Calculated properties

Crystal & Symmetry & Method & Calculated density [g/cc] & E$_{hull}$ (compound itself excluded from the hull) [meV/atom] & Cohesive energy [eV atom⁻¹] \\
\hline
CsFeSe$_2$ & No. 15 & r2SCAN+rVV10 & 4.53 & -60 & 3.75 \\